hybrid DFT (HSE06) run on (001) ordered Ga0.5Al0.5P surface (No. 11), 6.4 Å film finished: surface energy = 0.68 J/m2